crystal	symmetry	case	method	result
W2MoGe2Si4	I4mm	(110) face, 6.9 Å film	r2SCAN meta-GGA	workfunction 4.3 eV
La2NiGa10	I4/mmm	-	PET-OMat-S (machine-learned potential)	mean atomic volume 20 Å³ per atom